First-principles data

* a-HfO2 surface covered with fluorine at 6.7 atoms/nm², reaction F* + Hf(NEtMe)4 → NEtMe* + HfF(NEtMe)3 (Hf(NEtMe)4 = tetrakis(ethylmethylamido)hafnium), 1.19 nm² supercell: rev-vdW-DF2//r²SCAN+rVV10 (remark: r2SCAN+rVV10 missed its lab check on barriers; a higher saddle may lie on the way; crowded by its periodic images; one patch of a glass that a learned potential made; the slab has a lower form) activation barrier relative to the adsorbed state 0.59 eV, transition-state level, with the zero of energy at the separated reactants -1.63 eV
* clean TiN(100), reaction Mo(CO)6 → Mo(CO)5* + CO* at a full inhibitor layer of 1,3-dimethylimidazol-2-ylidene (bound by IMe → C5H7N2* + ½ H2; 3.4 per nm²), 1.78 nm² supercell: r²SCAN+rVV10 (remark: not checked against measurements; an unconfirmed saddle; its electronic state is in doubt; the adsorbed precursor is ionized, so this holds only at about one per cell) activation barrier relative to the adsorbed state 0.50 eV